Computed values

* Ba2CaCu3F14 [C2/c, #15]: r2SCAN meta-GGA elastic stiffness C44 32.7 GPa, elastic stiffness C55 26.0 GPa, elastic stiffness C66 33.3 GPa, elastic stiffness C15 -0.9 GPa, elastic stiffness C25 -2.7 GPa, elastic stiffness C35 2.2 GPa
* NaBrO3 [P213, #198]: r²SCAN shifted to the HSE06 gap direct optical absorption onset E_onset at 10 μm⁻¹ 6.35 eV, direct absorption coefficient at 589 nm 0.00 per μm, ideal solar cell efficiency η (thickness L = 0.5 μm, direct absorption) 0.0 %
* La3PdPt2In3 [P-62m]: r2SCAN meta-GGA mean Bader effective charge QB of La 1.50 e, mean Bader effective charge QB of Pd -1.10 e, mean Bader effective charge QB of Pt -1.63 e, mean Bader effective charge QB of In -0.05 e
* TaMnP [P-62m, #189]: r2SCAN meta-GGA 5d-projected electron count per Ta site in the occupied bands 4.3, centre of gravity of the occupied Ta 5d states with respect to the Fermi energy -3.64 eV, 3d-projected electron count per Mn site in the occupied bands 5.9, centre of gravity of the occupied Mn 3d states with respect to the Fermi energy -2.67 eV, 3p-projected electron count per P site in the occupied bands 3.7, centre of gravity of the occupied P 3p states with respect to the Fermi energy -5.96 eV
* Sc3Mg3In2 [Pmmm, #47]: r2SCAN meta-GGA smallest magnesium–magnesium separation d_min 3.07 Å, Sc–In nearest-neighbor distance 3.09 Å, Sc–Mg nearest-neighbor distance 3.11 Å
* Sr3LaNb3O12 [R3]: r²SCAN shifted to the HSE06 gap direct optical absorption onset E_onset at 1 μm⁻¹ 4.94 eV, calculated E_onset − Eg 0.21 eV, direct optical absorption onset E_onset at 10 μm⁻¹ 5.18 eV, direct absorption coefficient at 589 nm 0.00 per μm, ideal solar cell efficiency η (thickness L = 0.5 μm, direct absorption) 0.0 %
* C26H24MnN6O2S2 [P-1, #2]: r²SCAN+rVV10 V/N 9.7 Å³/atom
* BaCuScTe3 [Cmcm, #63]: r²SCAN+rVV10 bulk modulus B 45 GPa
* VMnGa2 [P4/mmm, #123]: r2SCAN meta-GGA mean Bader effective charge QB of V 0.63 e, mean Bader effective charge QB of Mn 0.31 e, mean Bader effective charge QB of Ga -0.47 e
* Zr3TaRu4 [Pmmm, #47]: r2SCAN meta-GGA density of states at the Fermi energy including spin-orbit interaction 0.48 per eV per atom, cohesive energy with SOC 6.71 eV per atom
* CrSbSe [P213, #198]: r²SCAN + SOC Cr orbital magnetic moment (spin quantization axis along a) -0.006 μ_B, Sb orbital magnetic moment (spin quantization axis along a) -0.002 μ_B, Se orbital magnetic moment (spin quantization axis along a) 0.003 μ_B
* NaV2Br6 [C2/m, #12]: r²SCAN+U+rVV10 main component Vzz of the EFG tensor at Na -0.19 ×10²¹ V/m², quadrupole asymmetry parameter for sodium 0.03, magnitude of CQ(Na) 0.472 MHz, highest zero-field quadrupole resonance frequency of the Na nuclei 0.236 MHz, main component Vzz of the EFG tensor at V 3.22 ×10²¹ V/m², quadrupole asymmetry parameter for vanadium 0.82
* NiCl2·6H2O [C2/m, #12]: r²SCAN+U+rVV10 total magnetic moment per atom 0.00 μB per atom
* Ti4NbCo [P4/mmm, #123]: r2SCAN meta-GGA Ti–Co nearest-neighbor distance 2.58 Å, smallest titanium–titanium separation d_min 2.82 Å, Ti–Nb nearest-neighbor distance 2.96 Å
* Ba2YMoO6 [I4/mmm, #139]: r²SCAN+U average Bader volume of Ba 22.9 Å³, average Bader volume of Y 11.8 Å³, average Bader volume of Mo 9.1 Å³, average Bader volume of O 13.7 Å³
* La2CoGa10 [I4/mmm, #139]: r2SCAN meta-GGA ρλ along the worst axis 42.3 ×10⁻¹⁶ Ω m²
* red bronze KMo3O9 [C2/m]: r²SCAN+U shifted to the HSE06 gap n∞ 2.71, high-frequency relative permittivity 7.36, refractive index at 589 nm 2.34, long-wavelength Δn 1.102, birefringence at a wavelength of 589 nm 1.799, direct optical absorption onset E_onset at 1 μm⁻¹ 1.12 eV
* RbCaMnCl5 [C2/c, #15]: r²SCAN+U+rVV10 m*_DOS (electrons) 0.45 m_e, conduction-band effective DOS at 300 K 7.6e+18 cm^-3, energy distance to the next-lowest conduction band with the same spin orientation 1.07 eV, energy separation to the opposite-spin conduction band minimum 0.11 eV, hole mass 2.7 m_e, effective hole mass for density of states calculations 1.6 m_e
* Mn3Fe4 [I4/mmm, #139]: r2SCAN meta-GGA mean Bader effective charge QB of Mn 0.20 e, mean Bader effective charge QB of Fe -0.15 e
* SnSbP [Cm, #8]: r²SCAN+rVV10 C_abs/V of a small sphere in water (400–700 nm) 11 μm²/μm³, C_abs/V of a small sphere in water (700–1350 nm) 2.9 μm²/μm³
* NbNi2Se3 [P21/m]: HSE06 hybrid DFT calculated Eg 0.00 eV
* Tl2BaI4 [Cmmm, #65]: r²SCAN+rVV10 average Bader volume of Tl 33.5 Å³, average Bader volume of Ba 29.7 Å³, average Bader volume of I 55.4 Å³
* Ag2Zn3Al [C2/c, #15]: r2SCAN meta-GGA 4d-projected local density of states at the Fermi level per eV per silver atom 0.043, 3d-projected local density of states at the Fermi level per eV per zinc atom 0.007, 3p-projected local density of states at the Fermi level per eV per aluminum atom 0.35
* V5W4Zn [P4/mmm, #123]: r2SCAN meta-GGA mean Bader effective charge QB of V 0.75 e, mean Bader effective charge QB of W -0.77 e, mean Bader effective charge QB of Zn -0.69 e
* BaDy2CoO5 [Pnma, #62]: HSE06 hybrid DFT (remark: 4f moments left out) magnitude of the largest Co magnetic moment within atomic spheres 2.52 μ_B
* Ba2Mg3Al [R-3m, #166]: r2SCAN meta-GGA main component Vzz of the EFG tensor at Ba -1.01 ×10²¹ V/m², quadrupole asymmetry parameter for barium 0.00, magnitude of CQ(Ba) 5.76 MHz, highest zero-field quadrupole resonance frequency of the Ba nuclei 2.88 MHz, main component Vzz of the EFG tensor at Mg 0.19 ×10²¹ V/m², quadrupole asymmetry parameter for magnesium 0.76
* Rb2NaCrCl6 [Fm-3m, #225]: r²SCAN+U+rVV10 m*_DOS (electrons) 2.0 m_e, conduction-band effective DOS at 300 K 6.9e+19 cm^-3, energy distance to the next-lowest conduction band with the same spin orientation 0.18 eV, hole mass 2.4 m_e, effective hole mass for density of states calculations 7.4 m_e, valence band effective density of states Nv at 300 K 5e+20 cm^-3
* FeNpBr6 [P-31m]: HSE06 hybrid DFT calculated minimum direct band gap 2.77 eV
* HgSn4Br8 [C2/m, #12]: r²SCAN+rVV10 average Bader volume of Hg 50.7 Å³, average Bader volume of Sn 26.0 Å³, average Bader volume of Br 35.5 Å³
* Ge5SbTe4 [I4/mmm, #139]: r²SCAN+rVV10 real part ε1 of the complex permittivity for 633 nm light -37, imaginary part of the dielectric function at 633 nm 33
* CuSi [Immm, #71]: r2SCAN meta-GGA main component Vzz of the EFG tensor at Cu -2.15 ×10²¹ V/m², quadrupole asymmetry parameter for copper 0.12, magnitude of CQ(Cu) 11.5 MHz, highest zero-field quadrupole resonance frequency of the Cu nuclei 5.74 MHz, main component Vzz of the EFG tensor at Si 0.60 ×10²¹ V/m², quadrupole asymmetry parameter for silicon 0.23
* InOBr [Pmmn]: r²SCAN+rVV10 In–O nearest-neighbor distance 2.13 Å, In–Br nearest-neighbor distance 2.67 Å